Computed values

DD-PBE0 on HSE06 geometries run on rocksalt MgO, Ga_Mg-Va_Mg pair, charge +2, spin 3/2, about C2v symmetry, nucleus: O with 5 Mg at 2.09 to 2.20 Å, 2.97 Å from the atom with the most spin, mean of 2 alike finished: isotropic hyperfine interaction with the oxygen-17 nucleus = -16.7 MHz, anisotropic ¹⁷O hyperfine coupling constant b (A∥ = a + 2b) = -27.1 MHz, ¹⁷O quadrupole coupling constant = -9.92 MHz, atomic spin population (Voronoi partitioning) = 0.545 electrons
transition-state theory on rev-vdW-DF2 with r²SCAN+rVV10's prefactor run on single Hf adatom on clean AlN(10-10) (remark: the same calculation in r2SCAN+rVV10 missed its lab check on barriers; the adatom is metastable, as it's lower once it enters or rearranges the surface) finished: adatom hop rate per path along the easy diffusion direction at 25 °C = 3.3e-06 s⁻¹, adatom hop rate per path along the easy diffusion direction at 100 °C = 0.016 s⁻¹, adatom hop rate per path along the easy diffusion direction at 250 °C = 250 s⁻¹, adatom hop rate per path along the easy diffusion direction at 400 °C = 53000 s⁻¹